InGa5P5As (P3m1) (+2% uniaxial strain along [0001]) was studied in GGA-PBE, where its strain energy per atom equals 3.744 meV atom⁻¹ and its axial stress under uniaxial loading (tensile positive) equals 2.685 GPa.
Within MACE-MPA-0 (machine-learned potential), tetragonal CdCoO₂ (P4̄m2, No. 115) (+1% strain applied along the [110] axis) is found to have a strain energy per atom of 0.172 meV atom⁻¹ and an axial stress under uniaxial loading (tensile positive) of 0.391 GPa.
Within r²SCAN, monoclinic Nb₃AsP₂ (C2, No. 5) (ε_biax = +1.6% in the (001) plane) is found to have a strain energy per atom of 10.12 meV atom⁻¹ and a mean biaxial stress (tension positive) of 6.179 GPa.
orthorhombic aluminum tantalate (Cmmm, No. 65) (ε_biax = +1% in the (100) plane) was studied in PET-OMAD-S (machine-learned potential), where its strain energy per atom equals 3.700 meV atom⁻¹ and its mean biaxial stress (tension positive) equals 5.614 GPa.
rhombohedral Ni₃Fe (R3̄m, No. 166) (ε_biax = -1.5% in the (0001) plane) was studied in EAM (force field), where its strain energy per atom equals 6.268 meV atom⁻¹ and its mean biaxial stress (tension positive) equals -6.497 GPa.
trigonal Mg₂ZnO₃ (P3̄m1, No. 164) (-3% strain applied along the [0001] axis) was studied in SevenNet-0 (machine-learned potential), where its strain energy per atom equals 6.468 meV atom⁻¹ and its axial stress under uniaxial loading (tensile positive) equals -6.943 GPa.
Within optB88-vdW, rhombohedral TlAlSSe (R3m, No. 160) (ε_biax = +2.25% in the (0001) plane) is found to have a strain energy per atom of 8.033 meV atom⁻¹ and a mean biaxial stress (tension positive) of 2.369 GPa.
Within r²SCAN, orthorhombic IrCu₃Al₈ (C222, No. 21) (ε_biax = +1% in the (001) plane) (remark: doubtful) is found to have a strain energy per atom of 1.858 meV atom⁻¹.
Within PET-OMat-S (machine-learned potential), orthorhombic MnFe₂ (Fmmm, No. 69) (ε_biax = +1.6% in the (010) plane) is found to have a strain energy per atom of 5.349 meV atom⁻¹ and a mean biaxial stress (tension positive) of 4.515 GPa.
monoclinic Pt₄GeSi₃ (Pm, No. 6) (-0.5% strain applied along the [010] axis) was studied in MACE-MPA-0 (machine-learned potential), where its strain energy per atom equals 0.155 meV atom⁻¹ and its axial stress under uniaxial loading (tensile positive) equals -0.630 GPa.
monoclinic Cd₂SnZnO₄ (Pm, No. 6) ((001) plane strained biaxially by +2.4%, remaining dimensions unchanged) was studied in r2SCAN+D3(BJ) (remark: doubtful), where its strain energy per atom equals 11.58 meV atom⁻¹.
zinc-blende SiGe (F-43m) (-1% biaxial strain in the (001) plane) was studied in MACE-MPA-0 (machine-learned potential), where its strain energy per atom equals 1.610 meV atom⁻¹ and its mean biaxial stress (tension positive) equals -1.194 GPa.